First-principles data

| Crystal | Space group | Case | Theory | Result |
|---|---|---|---|---|
| AgBC4N4 | P-43m | +0.8% axial strain in the [001] direction | DFT-r2SCAN | energy relative to the unstrained cell 0.075 meV/atom; uniaxial stress, positive in tension 0.030 GPa |
| Li2AlH5 | P4/mmm | - | DFT-PBEsol | energy of formation -0.11 eV/atom |